## AlB2-type uranium diboride (10-11) surface, 11.0 Å slab
HSE06 results
remark: doubtful: it includes the strain energy of another functional's geometry
surface energy per unit area: 2.8 J/m^2

## Cd₅Se₃Te₂ (010) surface [R3m], 8.8 Å slab
bond-order (force field) results
surface energy per unit area: 0.6 J/m^2